First-principles data

[r2SCAN] amorphous multicomponent oxide with In, Ga and Zn cations in a mole ratio of 2:3:1, In atom (bonded to 5 O and 1 H; to 5 O without the defect; 2.06 Å from the defect) at interstitial H (charge -1; as H on metal; nearest metals In at 1.8 Å, In at 2.1 Å, Ga at 2.9 Å, In at 3.0 Å and Ga at 3.4 Å) (remark: such values missed their lab check, which had only other elements; a learned potential made the glass; usually not the lowest form at this charge): C_Q (e²qQ/h) of ¹¹⁵In = -239 MHz, EFG tensor asymmetry = 0.56